crystal & system & theory & ground-state q$_{Bader}$(Cu) [e] & Bader charge of Cu with the core hole (hole charge included) [e] & max–min spread in initial-state Cu 2p3/2 chemical shifts among like atoms [eV] \\
\hline
bare Cu(111) & surface Cu atom (bonded to 9 Cu, and to N of the adsorbate; 0.1 Å above the adsorbate-free surface's top heavy atom; one of 2 alike) beside intact adsorbed Me2NNH2, coverage 1.14 per nm² & r²SCAN on r²SCAN+rVV10 geometries & 0.12 & 0.62 & 0.08 \\